Calculated properties

Crystal & System & Method & Remark & Et − Ev (+1/0), In0.5Ga0.5As [eV] \\
\hline
H-decorated O vacancy near the Al2O3 interface on the As-terminated In0.5Ga0.5As(001) surface & 2.8 Å into the amorphous Al2O3 from interface 1, the upper As-terminated (001) face of In0.5Ga0.5As against Al2O3 & HISS & one site in one model; one charge is only metastable; the glass itself may hold the carrier; the same calculation in HSE06 missed its lab check & 1.44 \\